DFT results

Zn₁₆PbGe₇Si₈As₃₂ [P4̄], no spin by r²SCANh => volume per atom 22.1 Å3/atom
NdPtSn [P6̄2m] by r2SCAN (remark: 4f moments left out) => net magnetic moment μ 0.00 μ_B/atom